DFT results

[PBEsol] intermetallic CuInGa3 (P21/m, No. 11) (remark: without LO-TO splitting): ω_max(Γ) = 211 cm-1
[PET-OMat-S (machine-learned potential)] intermetallic WCoPt (Imm2, No. 44) (remark: without LO-TO splitting): ω_max(Γ) = 211 cm-1
[PET-MAD-S 1.6 (machine-learned potential)] BaRuPF (P4/nmm, No. 129) (remark: without LO-TO splitting): ω_max(Γ) = 361 cm-1
[PBEsol] potassium sodium iridium hydride K2NaIrH6 (Fm-3m, No. 225) (remark: without LO-TO splitting): ω_max(Γ) = 2035 cm-1